{"compound": "SiO2(101) surface in the α-cristobalite phase with a silanol number of 4.9 OH/nm² (single silanols)", "system": "etch step (*NH)SiF3 + H2O(g) → *NH2 + SiF3(OH)(g) (H2O breaking the last Si-N back bond), 1.63 nm² cell", "method": "HSE06-D3(BJ)//r²SCAN+rVV10 with a CCSD(T) cluster correction", "remark": "not checked against measurements; a better way to the gas may need less", "energy required to desorb the volatile reaction product [eV]": 0.95}